formula & symmetry & experiment & functional & result \\
\hline
Zr6RuTe2 & P-62m & - & r²SCAN & density ρ 7.69 g cm⁻³; decomposition energy (negative if stable) 1 meV/atom; cohesive energy 5.66 eV atom⁻¹; DOS at E_F 0.67 per eV per atom \\
orthorhombic Y2AlSi2 & Immm & - & r²SCAN & density ρ 4.26 g cm⁻³; cohesive energy 5.01 eV atom⁻¹; DOS at E_F 0.465 per eV per atom \\
rhombohedral Mg2InSbO6 & R3 & Mg2InSbO6 (rhombohedral Mg3TeO6 type, R-3): density 5.43 g/cm³ (X-ray density) & r²SCAN & density ρ 5.65 g cm⁻³; decomposition energy (negative if stable) -3 meV/atom; cohesive energy 4.79 eV atom⁻¹ \\
bcc Fe & - & density 7.874 g/cm³ (bcc, 293 K), cohesive energy 97 kcal/mol (α) & r²SCAN & density ρ 7.88 g cm⁻³; decomposition energy (negative if stable) 0 meV/atom; cohesive energy 4.66 eV atom⁻¹; DOS at E_F 0.73 per eV per atom \\